Calculated properties

crystal, space group, functional, remark, energy of mixing from SnGeSe2 and PbGeSe2 in the P21/m structure [meV/atom]
monoclinic SnPbGe2Se4, Pm, LDA, doubtful: it includes the strain energy of another functional's geometry, 8.856